Computed values

With r²SCAN with a full core hole, we obtain for an O atom (neighbours Ga at 1.83 Å (which has 5 O), Ga at 1.85 Å (5 O), In at 2.35 Å (7 O)) in amorphous 1:4:1 indium-gallium-zinc oxide (pristine, quenched model 5, 1 eV broadening, energies calibrated against the measured ZnO peak) (remark: not checked against measurements; a learned potential made the glass) a peak cross-section of the O K-edge absorption (1st of 4 peaks) of 0.90 Mb, a peak cross-section of the O K-edge absorption (2nd of 4 peaks) of 0.99 Mb, a peak cross-section of the O K-edge absorption (3rd of 4 peaks) of 0.89 Mb and a peak cross-section of the O K-edge absorption (4th of 4 peaks) of 0.38 Mb.

With r²SCAN with a full core hole, we obtain for an O atom (neighbours Ga at 1.89 Å (which has 5 O), In at 2.16 Å (5 O), In at 2.26 Å (5 O), In at 2.26 Å (6 O)) in reduced-density amorphous InGaZnO₄ (ρ = 5.24 g cm⁻³) (pristine, quenched model 6, 1 eV broadening, energies calibrated against the measured ZnO peak) (remark: not checked against measurements; a learned potential made the glass) a peak cross-section of the O K-edge absorption (1st of 2 peaks) of 1.04 Mb and a peak cross-section of the O K-edge absorption (2nd of 2 peaks) of 1.00 Mb.

Calculations on an O atom (neighbours Zn at 1.91 Å (which has 4 O), Zn at 1.95 Å (5 O), In at 2.05 Å (5 O)) in amorphous 2:2:1 indium-gallium-zinc oxide (quenched structure 5 without defects, reorganized into a lower-energy form, spectrum broadened by 1 eV, energy scale aligned using the measured ZnO peak) with LAK with a full core hole on r²SCAN geometries (remark: not checked against measurements; a learned potential made the glass) yield a peak cross-section of the O K-edge absorption (1st of 4 peaks) of 0.85 Mb, a peak cross-section of the O K-edge absorption (2nd of 4 peaks) of 0.72 Mb, a peak cross-section of the O K-edge absorption (3rd of 4 peaks) of 0.58 Mb and a peak cross-section of the O K-edge absorption (4th of 4 peaks) of 0.38 Mb.

With r²SCAN with half a core hole, we obtain for an O atom (neighbours Ga at 1.90 Å (which has 4 O), In at 2.11 Å (5 O), In at 2.22 Å (6 O), Ga at 2.34 Å (6 O)) in amorphous In-Ga-O with In:Ga = 1:1 (pristine, quenched model 6, 1 eV broadening, energies calibrated against the measured ZnO peak) (remark: not checked against measurements; a learned potential made the glass) a peak cross-section of the O K-edge absorption (1st of 4 peaks) of 1.04 Mb, a peak cross-section of the O K-edge absorption (2nd of 4 peaks) of 0.90 Mb, a peak cross-section of the O K-edge absorption (3rd of 4 peaks) of 0.96 Mb and a peak cross-section of the O K-edge absorption (4th of 4 peaks) of 0.50 Mb.

With r²SCAN with half a core hole, we obtain for an O atom (neighbours Ga at 1.84 Å (which has 4 O), Ga at 1.85 Å (4 O), Ga at 2.01 Å (5 O)) in amorphous Ga-Zn-O with Ga:Zn = 1:1 (pristine, quenched model 4, 1 eV broadening, energies calibrated against the measured ZnO peak) (remark: not checked against measurements; a learned potential made the glass) a peak cross-section of the O K-edge absorption (1st of 2 peaks) of 1.38 Mb and a peak cross-section of the O K-edge absorption (2nd of 2 peaks) of 1.12 Mb.

Calculations on an O atom (neighbours Zn at 1.94 Å (which has 3 O), Zn at 2.01 Å (4 O), Zn at 2.02 Å (4 O), Zn at 2.15 Å (4 O); 1.52 Å from the defect) at an O vacancy (charge +2; the missing O was bonded to 4 Zn; nearest metals Zn at 1.8 Å, Zn at 1.9 Å, Zn at 2.0 Å, Zn at 2.1 Å and Zn at 3.0 Å) in amorphous In-Zn-O with In:Zn = 1:3 (1 eV smearing, energy calibration from the experimental ZnO peak position) with r²SCAN with half a core hole (remark: not checked against measurements; a learned potential made the glass) yield a peak cross-section of the O K-edge absorption (1st of 3 peaks) of 1.09 Mb, a peak cross-section of the O K-edge absorption (2nd of 3 peaks) of 0.98 Mb and a peak cross-section of the O K-edge absorption (3rd of 3 peaks) of 0.67 Mb.

Calculations on an O atom (of a hydroxyl; neighbours Zn at 1.93 Å (which has 4 O), Zn at 1.94 Å (4 O); H at 0.983 Å; 0.98 Å from the defect) at interstitial H (charge +1; as a hydroxyl; nearest metals Zn at 2.4 Å, Ga at 2.5 Å, Zn at 2.5 Å, In at 2.9 Å and In at 3.1 Å) in amorphous 3:2:1 indium-gallium-zinc oxide (1 eV smearing, energy calibration from the experimental ZnO peak position) with LAK with a full core hole on r²SCAN geometries (remark: not checked against measurements; a learned potential made the glass) yield a peak cross-section of the O K-edge absorption (1st of 3 peaks) of 1.26 Mb, a peak cross-section of the O K-edge absorption (2nd of 3 peaks) of 0.74 Mb and a peak cross-section of the O K-edge absorption (3rd of 3 peaks) of 0.50 Mb.

With LAK with a full core hole on r²SCAN geometries, we obtain for an O atom (neighbours Zn at 1.94 Å (which has 4 O), In at 2.09 Å (6 O), In at 2.27 Å (6 O), In at 2.30 Å (6 O)) in amorphous In-Zn-O with In:Zn = 2:1 (pristine, quenched model 3, 1 eV broadening, energies calibrated against the measured ZnO peak) (remark: not checked against measurements; a learned potential made the glass) a peak cross-section of the O K-edge absorption (1st of 4 peaks) of 0.96 Mb, a peak cross-section of the O K-edge absorption (2nd of 4 peaks) of 0.77 Mb, a peak cross-section of the O K-edge absorption (3rd of 4 peaks) of 0.54 Mb and a peak cross-section of the O K-edge absorption (4th of 4 peaks) of 0.34 Mb.

Calculations on an O atom (neighbours Ga at 1.82 Å (which has 4 O), Ga at 1.85 Å (4 O), Ga at 1.91 Å (4 O); 2.44 Å from the defect) at an O vacancy (charge +2; the missing O was bonded to 3 Ga; nearest metals Ga at 2.1 Å, Ga at 2.4 Å, Ga at 3.0 Å, Ga at 3.1 Å and Ga at 3.6 Å) in amorphous In-Ga oxide (In:Ga = 1:5) (1 eV broadening, energy scale calibrated to ZnO's measured peak) with r²SCAN with half a core hole (remark: not checked against measurements; a learned potential made the glass; includes a lasting rearrangement of the glass) yield a peak cross-section of the O K-edge absorption (1st of 2 peaks) of 1.01 Mb and a peak cross-section of the O K-edge absorption (2nd of 2 peaks) of 1.24 Mb.

Calculations on an O atom (of a hydroxyl; neighbours Ga at 2.03 Å (which has 5 O), Zn at 2.04 Å (4 O), In at 2.16 Å (6 O); H at 0.994 Å; 0.99 Å from the defect) at interstitial H (charge +1; as a hydroxyl; nearest metals Zn at 2.4 Å, Ga at 2.5 Å, In at 2.7 Å, Zn at 2.8 Å and Zn at 2.9 Å) in amorphous In-Ga-Zn oxide (In:Ga:Zn = 1:2:1) (1 eV broadening, energy scale calibrated to ZnO's measured peak) with r²SCAN with half a core hole (remark: not checked against measurements; a learned potential made the glass) yield a peak cross-section of the O K-edge absorption (1st of 2 peaks) of 0.74 Mb and a peak cross-section of the O K-edge absorption (2nd of 2 peaks) of 1.59 Mb.

With LAK with a full core hole on r²SCAN geometries, we obtain for an O atom (neighbours Ga at 1.90 Å (which has 4 O), Zn at 1.91 Å (4 O), In at 2.13 Å (6 O), Ga at 2.25 Å (5 O)) in amorphous 5:1:3 indium-gallium-zinc oxide (pristine, quenched model 6, 1 eV broadening, energies calibrated against the measured ZnO peak) (remark: not checked against measurements; a learned potential made the glass) a peak cross-section of the O K-edge absorption (1st of 2 peaks) of 0.95 Mb and a peak cross-section of the O K-edge absorption (2nd of 2 peaks) of 1.17 Mb.

With r²SCAN with a full core hole, we obtain for an O atom (neighbours Zn at 2.01 Å (which has 5 O), Zn at 2.02 Å (4 O), Zn at 2.12 Å (4 O), In at 2.21 Å (5 O)) in amorphous 5:1:6 indium-gallium-zinc oxide (pristine, quenched model 7, 1 eV broadening, energies calibrated against the measured ZnO peak) (remark: not checked against measurements; a learned potential made the glass) a peak cross-section of the O K-edge absorption (1st of 2 peaks) of 1.01 Mb and a peak cross-section of the O K-edge absorption (2nd of 2 peaks) of 0.77 Mb.

With r²SCAN with a full core hole, we obtain for an O atom (neighbours Ga at 1.85 Å (which has 4 O), Ga at 1.93 Å (5 O), Ga at 1.93 Å (5 O); 3.09 Å from the defect) at an O vacancy (charge 0; the missing O was bonded to 3 Ga; nearest metals Ga at 1.6 Å, Ga at 1.7 Å, Ga at 2.3 Å, Ga at 2.9 Å and Ga at 3.1 Å) in amorphous In-Ga oxide (In:Ga = 1:2) (1 eV broadening, energy scale calibrated to ZnO's measured peak) (remark: not checked against measurements; a learned potential made the glass) a peak cross-section of the O K-edge absorption (1st of 3 peaks) of 1.01 Mb, a peak cross-section of the O K-edge absorption (2nd of 3 peaks) of 0.63 Mb and a peak cross-section of the O K-edge absorption (3rd of 3 peaks) of 0.51 Mb.

With LAK with a full core hole on r²SCAN geometries, we obtain for an O atom (neighbours Ga at 1.81 Å (which has 4 O), In at 2.11 Å (5 O), In at 2.13 Å (5 O)) in amorphous In-Ga-Zn oxide (In:Ga:Zn = 2:1:1) (defect-free, quenched sample 5, 1 eV broadening, energy scale calibrated to ZnO's measured peak) (remark: not checked against measurements; a learned potential made the glass) a peak cross-section of the O K-edge absorption (1st of 3 peaks) of 0.86 Mb, a peak cross-section of the O K-edge absorption (2nd of 3 peaks) of 1.01 Mb and a peak cross-section of the O K-edge absorption (3rd of 3 peaks) of 0.36 Mb.

Calculations on an O atom (of a hydroxyl; neighbours Zn at 2.08 Å (which has 5 O), In at 2.23 Å (6 O), In at 2.28 Å (7 O); H at 0.973 Å; 0.97 Å from the defect) at interstitial H (charge +1; as a hydroxyl; nearest metals Zn at 2.5 Å, In at 2.7 Å, Zn at 2.7 Å, In at 2.8 Å and Ga at 3.1 Å) in amorphous 2:3:1 indium-gallium-zinc oxide (1 eV smearing, energy calibration from the experimental ZnO peak position) with r²SCAN with half a core hole (remark: not checked against measurements; a learned potential made the glass; includes a lasting rearrangement of the glass) yield a peak cross-section of the O K-edge absorption (1st of 2 peaks) of 0.58 Mb and a peak cross-section of the O K-edge absorption (2nd of 2 peaks) of 1.35 Mb.

With r²SCAN with half a core hole, we obtain for an O atom (neighbours Zn at 2.00 Å (which has 4 O), Zn at 2.00 Å (3 O), Zn at 2.14 Å (4 O), In at 2.22 Å (6 O); 3.25 Å from the defect) at an O vacancy (charge 0; the missing O was bonded to 4 Zn; nearest metals Zn at 1.6 Å, Zn at 1.8 Å, Zn at 1.8 Å, Zn at 2.2 Å and Zn at 2.7 Å) in amorphous In-Zn-O with In:Zn = 1:5 (1 eV smearing, energy calibration from the experimental ZnO peak position) (remark: not checked against measurements; a learned potential made the glass; it may ionize in a larger cell) a peak cross-section of the O K-edge absorption (1st of 3 peaks) of 0.98 Mb, a peak cross-section of the O K-edge absorption (2nd of 3 peaks) of 0.94 Mb and a peak cross-section of the O K-edge absorption (3rd of 3 peaks) of 0.69 Mb.

Calculations on an O atom (of a hydroxyl; neighbours In at 2.15 Å (which has 5 O), In at 2.20 Å (6 O), In at 2.25 Å (6 O); H at 0.986 Å; 0.99 Å from the defect) at interstitial H (charge +1; as a hydroxyl; nearest metals In at 2.5 Å, In at 2.7 Å, Ga at 2.7 Å, In at 2.7 Å and In at 2.9 Å) in amorphous In-Ga-O with In:Ga = 2:1 (1 eV smearing, energy calibration from the experimental ZnO peak position) with r²SCAN with a full core hole (remark: not checked against measurements; a learned potential made the glass) yield a peak cross-section of the O K-edge absorption (1st of 4 peaks) of 0.99 Mb, a peak cross-section of the O K-edge absorption (2nd of 4 peaks) of 1.26 Mb, a peak cross-section of the O K-edge absorption (3rd of 4 peaks) of 0.83 Mb and a peak cross-section of the O K-edge absorption (4th of 4 peaks) of 0.80 Mb.

With r²SCAN with a full core hole, we obtain for an O atom (neighbours Ga at 1.86 Å (which has 4 O), Zn at 1.99 Å (4 O), Zn at 2.00 Å (4 O), Zn at 2.09 Å (4 O)) in amorphous Ga-Zn-O with Ga:Zn = 2:1 (pristine, quenched model 1, 1 eV broadening, energies calibrated against the measured ZnO peak) (remark: not checked against measurements; a learned potential made the glass) a peak cross-section of the O K-edge absorption (1st of 3 peaks) of 1.31 Mb, a peak cross-section of the O K-edge absorption (2nd of 3 peaks) of 0.99 Mb and a peak cross-section of the O K-edge absorption (3rd of 3 peaks) of 0.35 Mb.

With r²SCAN with half a core hole, we obtain for an O atom (neighbours In at 2.10 Å (which has 6 O), In at 2.19 Å (5 O), In at 2.21 Å (5 O), In at 2.27 Å (6 O)) in amorphous In-Zn-O with In:Zn = 5:1 (pristine, quenched model 7, 1 eV broadening, energies calibrated against the measured ZnO peak) (remark: not checked against measurements; a learned potential made the glass) a peak cross-section of the O K-edge absorption (1st of 4 peaks) of 1.12 Mb, a peak cross-section of the O K-edge absorption (2nd of 4 peaks) of 0.60 Mb, a peak cross-section of the O K-edge absorption (3rd of 4 peaks) of 0.93 Mb and a peak cross-section of the O K-edge absorption (4th of 4 peaks) of 0.67 Mb.

Calculations on an O atom (neighbours Zn at 1.97 Å (which has 4 O), Zn at 2.02 Å (4 O), Zn at 2.12 Å (5 O), In at 2.44 Å (6 O)) in amorphous In-Zn oxide (In:Zn = 1:2) (defect-free, quenched sample 3, 1 eV broadening, energy scale calibrated to ZnO's measured peak) with r²SCAN with a full core hole (remark: not checked against measurements; a learned potential made the glass) yield a peak cross-section of the O K-edge absorption (1st of 3 peaks) of 1.03 Mb, a peak cross-section of the O K-edge absorption (2nd of 3 peaks) of 0.65 Mb and a peak cross-section of the O K-edge absorption (3rd of 3 peaks) of 0.51 Mb.

Calculations on an O atom (neighbours Ga at 1.92 Å (which has 4 O), Ga at 2.02 Å (4 O), Zn at 2.04 Å (4 O), Zn at 2.14 Å (4 O)) in amorphous 1:3:2 indium-gallium-zinc oxide (pristine, quenched model 8, 1 eV broadening, energies calibrated against the measured ZnO peak) with LAK with a full core hole on r²SCAN geometries (remark: not checked against measurements; a learned potential made the glass) yield a peak cross-section of the O K-edge absorption (1st of 2 peaks) of 1.68 Mb and a peak cross-section of the O K-edge absorption (2nd of 2 peaks) of 0.40 Mb.

With r²SCAN with half a core hole, we obtain for an O atom (neighbours In at 2.12 Å (which has 5 O), Zn at 2.15 Å (4 O), In at 2.17 Å (6 O), In at 2.29 Å (6 O)) in amorphous 3:1:2 indium-gallium-zinc oxide (pristine, quenched model 6, 1 eV broadening, energies calibrated against the measured ZnO peak) (remark: not checked against measurements; a learned potential made the glass) a peak cross-section of the O K-edge absorption (1st of 3 peaks) of 1.10 Mb, a peak cross-section of the O K-edge absorption (2nd of 3 peaks) of 0.86 Mb and a peak cross-section of the O K-edge absorption (3rd of 3 peaks) of 0.41 Mb.

Calculations on an O atom (neighbours Ga at 1.86 Å (which has 4 O), In at 2.23 Å (5 O), In at 2.26 Å (6 O), In at 2.59 Å (6 O); 2.4 Å from the defect) at an O vacancy (charge +2; the missing O was bonded to 3 In and 1 Ga; nearest metals In at 1.9 Å, In at 2.2 Å, Ga at 2.4 Å, In at 2.6 Å and In at 3.3 Å) in amorphous In-Ga-O with In:Ga = 3:1 (1 eV smearing, energy calibration from the experimental ZnO peak position) with r²SCAN with a full core hole (remark: not checked against measurements; a learned potential made the glass) yield a peak cross-section of the O K-edge absorption (1st of 3 peaks) of 1.33 Mb, a peak cross-section of the O K-edge absorption (2nd of 3 peaks) of 0.73 Mb and a peak cross-section of the O K-edge absorption (3rd of 3 peaks) of 0.36 Mb.

With r²SCAN with a full core hole, we obtain for an O atom (neighbours Zn at 1.92 Å (which has 3 O), Zn at 1.95 Å (4 O), Zn at 2.01 Å (4 O), Zn at 2.20 Å (4 O)) in amorphous Ga-Zn oxide (Ga:Zn = 1:5) (defect-free, quenched sample 2, 1 eV broadening, energy scale calibrated to ZnO's measured peak) (remark: not checked against measurements; a learned potential made the glass) a peak cross-section of the O K-edge absorption (1st of 3 peaks) of 1.16 Mb, a peak cross-section of the O K-edge absorption (2nd of 3 peaks) of 0.96 Mb and a peak cross-section of the O K-edge absorption (3rd of 3 peaks) of 0.49 Mb.